Calculated properties

LDA on PBEsol geometries predicts that carbon atoms randomly occupying nitrogen lattice sites in zirconium nitride ZrN [#225] (2.9 defects per 100 lattice sites, i.e. 6% of the N sublattice) has a density of states at the Fermi level of 0.35 states/(eV atom).
r2SCAN+rVV10 gives (Mg, Ta)-codoped w-AlN with Mg on 16.7% and Ta on 8.33% of cation sites ((0001) film, εxx = εyy = 0%, single SQS cell (Al36Mg8Ta4N48)) (remark: this method missed its lab check) an electromechanical coupling kt² of 11.2 %.
BEEF-vdW on rescaled rev-vdW-DF2 geometries predicts that the I_Si defect 4.2 Å beneath the Si-terminated MnP-type RhSi(011) surface (unit cell with b < a < c) (remark: the same calculation in rev-vdW-DF2 missed its lab check on pure metals; a whole plane shifted sideways, so it may depend on the slab's size) has a substitution energy (I taken from gaseous HI minus ½ H2, Si returned to solid Si) of 3.13 eV.
r2SCAN gives Zn on Zr's site in monoclinic ZrO2 [P21/c] (in its lowest form at each charge) (remark: not checked against measurements) a lowest principal value of the elastic dipole (positive if it expands the crystal) (charge -2, Fermi level at the valence band top) of -2.4 eV, a middle principal value of the elastic dipole (positive if it expands the crystal) (charge -2, Fermi level at the valence band top) of 0.1 eV and a highest principal value of the elastic dipole (positive if it expands the crystal) (charge -2, Fermi level at the valence band top) of 7.3 eV.
scalar-relativistic Hartree-Fock predicts that the Ru + Rh system (two neutral atoms in free space) (lowest electronic state found, head-on collision, vs. center-of-mass energy) (remark: not checked against measurements) has a distance of closest approach (at 3 eV) of 1.984 Å, a distance of closest approach (at 10 eV) of 1.665 Å, a distance of closest approach (at 30 eV) of 1.383 Å, a distance of closest approach (at 100 eV) of 1.131 Å, a distance of closest approach (at 300 eV) of 0.913 Å and a distance of closest approach (at 1000 eV) of 0.691 Å.
r2SCAN with HSE06 band edges predicts that the point defect Cu_Be in wurtzite BeO [#186] (remark: less sure for a partly filled d or f shell; a charge may not be stable; an unsure finite-size correction; the host's gap may be too narrow; this method missed its lab check) has a transition level above valence band (-1/-3) of 9.34 eV and a transition level below conduction band (-1/-3) of 0.22 eV.
transition-state theory on rev-vdW-DF2//r2SCAN+rVV10 predicts that the etch step (*Si)3SiF + CF2(g) → (*Si)2SiF-CF2-*Si (CF2 inserting into the Si-Si back bond) on Si(111) terminated with one F per outermost Si atom (surface unit cell of 1.15 nm²) (remark: r2SCAN+rVV10 missed its lab check on barriers) has a log10 of the rate of crossing the barrier in s⁻¹ (from the gas at 1 Torr, per free site, 25 °C) of -1.1, a log10 of the rate of crossing the barrier in s⁻¹ (from the gas at 1 Torr, per free site, 250 °C) of -0.2, a log10 of the rate of crossing the barrier in s⁻¹ (from the gas at 1 Torr, per free site, 600 °C) of 0.5 and a log10 of the rate constant of crossing the barrier in s⁻¹ (from the adsorbed state, 25 °C) of 8.4.
HSE06 on r2SCAN+rVV10 geometries gives rock-salt ZnO co-doped with 4.17 at.% Li and 4.17 at.% In (cation basis) (0 GPa, Zn44Li2In2O48 quasirandom supercell, single configuration) (remark: the same calculation in r2SCAN+rVV10 missed its lab check) an energy relative to the wurtzite phase of 225.6 meV per formula unit.
HSE06 + Boltzmann transport with a constant mean free path predicts that ThCr2Si2-type SrPd2Sb2 [#139] (cell and coordinates from the r²SCAN meta-GGA) (remark: the same calculation in r2SCAN missed its lab check) has an apparent carrier density from the size of the mean Hall coefficient at 295 K of 15.6 ×10²² cm⁻³ and a Hall mobility at 295 K per nm of mean free path of 0.259 cm²/(V s).
B2GP-PLYP-D3(BJ)//ωB97X-D3(BJ) predicts that the gas-phase dissociative ionization e⁻ + PEt → P + C2H5⁺ + 2 e⁻ (remark: not checked against measurements) has a thermochemical threshold energy at 0 K of 10.62 eV.
PBE0-D3(BJ)//ωB97X-D3(BJ) gives the gas-phase dissociative electron attachment e⁻ + HfCpF2 → HfF2⁻ + Cp (remark: not checked against measurements) a thermochemical threshold energy at 0 K of 3.53 eV.
scalar-relativistic ωB97M-V predicts that an isolated pair of neutral Cu and Pd atoms (lowest electronic state found, head-on collision, by centre-of-mass energy) (remark: not checked against measurements) has a distance of closest approach (at 1 eV) of 1.851 Å, a distance of closest approach (at 3 eV) of 1.733 Å, a distance of closest approach (at 10 eV) of 1.541 Å, a distance of closest approach (at 30 eV) of 1.324 Å, a distance of closest approach (at 100 eV) of 1.064 Å and a distance of closest approach (at 300 eV) of 0.831 Å.
HSE06 gives P on Ge's site next to interstitial H in diamond-cubic Ge [Fd-3m] (at the measured lattice, charge 0, C3v symmetry, local vibrational mode: the 3rd highest of 4, 2-fold degenerate) (remark: the structure may be metastable in r2SCAN) a harmonic wavenumber (64-site cell, one k-point) of 342 cm-1.
ωB97M-V//ωB97X-D3(BJ) gives gaseous Ta(NMe2)4 (name: tetrakis(dimethylamido)tantalum) a Ta 5d share of the orbital emptied by vertical ionization of 89 %, a C 2p share of the orbital emptied by vertical ionization of 6 % and a root-mean-square radius of the orbital emptied by vertical ionization of 1.5 Å.
PBEsol ΔSCF on HSE06 geometries predicts that the mean line of the regular In atoms inside the InAs in a stack of overlayer of HfO2 on (001)-oriented InAs terminated by indium atoms (remark: one small model of the interface) has a difference of the In 3d binding energy from that of gaseous InCl3 (the solid's counted from the valence band maximum of InAs, and the gas's from the vacuum level) of -9.03 eV.
r2SCAN gives the point defect B_i in fcc Au (lowest-energy state along the hop path) (remark: the same calculation in PBEsol missed its lab check) an isotropic principal value of the elastic dipole (positive if it expands the crystal) of 9.8 eV.
PBEsol gives a cluster of 5 Co atoms on the bare RuO2(110) surface (lowest in energy among the heaped or upright isomers) (remark: the slab's magnetism may be an artefact) a shortest Co-Co distance within the cluster of 2.21 Å, a shortest distance to a surface O atom of 1.84 Å, a net Bader charge on the cluster of 2.04 e, a net Hirshfeld spin moment on the cluster of 9.7 μB and an adhesion energy against the free cluster frozen in this shape (positive if bound) of 10.20 eV.
PBEsol gives Pca2₁ Hf0.5Zr0.5O2 with 6.25% Ce on the cation sites ((111)-oriented film, ε = +1% (biaxial), one Hf15Zr15Ce2O64 special quasirandom structure, monodomain, x1 along the long cell axis, x3 along P referenced to fluorite) (remark: not checked against measurements) an elastic constant C11 of 335 GPa, an elastic constant C22 of 372 GPa, an elastic constant C33 of 364 GPa, an elastic constant C23 of 124 GPa, an elastic constant C13 of 103 GPa and an elastic constant C12 of 132 GPa.
PBEsol gives wurtzite Ga0.75Sc0.25N doped with 16.7% Y on the cation sites (0 GPa, Ga28Sc12Y8N48 quasirandom supercell, single configuration) (remark: not checked against measurements) an electromechanical coupling kt² of 17.7 %.
HSE06 predicts that interstitial O in amorphous Ga-Zn oxide (Ga:Zn = 1:1) (at a site where it rests at charge 0 as a peroxide ion, with O bonded to Ga at 1.91 Å, Zn at 2.00 Å, and O bonded to Ga at 1.89 Å, Zn at 2.32 Å) (remark: a learned potential made the glass; not checked against measurements, and a related check on crystals missed; a single hole may be bound too weakly; one site in one model; a lower form of another sort isn't counted) has a transition level below conduction band (0/-1) of 0.90 eV, a transition level below conduction band (-1/-2) of 2.06 eV, a transition level above valence band (0/-1) of 2.02 eV and a transition level above valence band (-1/-2) of 0.86 eV.
r2SCAN+rVV10 gives WF6 adsorbed on a full inhibitor layer of acetic acid (bound by AcOH → C2H3O2* + ½ H2; 5.6 per nm²) on pristine TiN(100) (1.78 nm² surface unit cell) (remark: its electronic state is in doubt; the adsorbed precursor is ionized, so this holds only at about one per cell) a shortest distance from the molecule's F to an inhibitor's H of 2.43 Å, a height of the precursor's W above the undisturbed layer's top heavy atom of 2.5 Å and a net Bader charge of the adsorbed molecule of -0.62 e.
LC-ωPBE-D3(BJ)/SMD//B3LYP-D4 gives the aqueous oxidation of the Si-Si bond of SiHF-Si on an edge of a ten-atom cage cut from silicon and capped with H, as on a (100) face (a cluster model of silicon) by H2O2 (3 further explicit waters, etchant at 1 mol/L, multistep oxidation) (remark: this method missed its lab check; in ωB97M-V/SMD it lies below a neighboring minimum, so is no barrier from that side) a Gibbs energy of the first transition state relative to the separated reactants (Si-O forms and H transfer, 25 °C) of 38.0 kJ/mol.
PBEsol gives intermetallic CaPtAl [#62] (DFT-r2SCAN optimised structure, b0 < a0 < c0) a mean Fermi velocity of 5.47 ×10⁵ m/s.
scalar-relativistic ωB97M-V predicts that the Hg + Tl system (two neutral atoms in free space) (ΔE = E_pair − ΣE_atom, lowest electronic state identified) (remark: not checked against measurements; lacks spin-orbit coupling, which matters here) has an interaction energy (2 Å apart) of 6.102 eV, an interaction energy (2.2 Å apart) of 2.464 eV, an interaction energy (2.4 Å apart) of 0.877 eV, an interaction energy (2.6 Å apart) of 0.200 eV and an interaction energy (2.8 Å apart) of -0.071 eV.